Computed values

S at the Σ5 (210)[001] symmetric tilt grain boundary in fcc Ir, one solute atom per 0.83 nm² by r2SCAN meta-GGA (remark: not checked against measurements; the fracture surfaces are metastable) → E<sub>seg</sub>^FS (substitutional site in bulk Ir → as-cleaved surface site, negative = bound) -4.70 eV
interfacial Ru in the Ir(111)/Ti-TiN(111) coincidence interface (Ti-terminated TiN), solute coverage 1 atom per 1.02 nm², 16:13 coincidence cell, 13.9° rotation, TiN strained 0.8% and 0.8% by r2SCAN meta-GGA (remark: not checked against measurements; an idealized interface, with no sites tried inside the TiN; the conductor would break within itself first) → ΔE<sub>seg</sub>^s, bulk Ir substitutional site → TiN fracture surface (negative if segregation is favored) 0.45 eV